DFT results

compound & symmetry & functional & remark & energy of mixing from WTi3Se5Te3 and WTi3Se5S3 in the P3m1 structure [meV/atom] \\
\hline
S$_{2}$Se$_{5}$TeTi$_{3}$W & P3m1 & optB88-vdW & doubtful: it includes the strain energy of another functional's geometry & -7.925 \\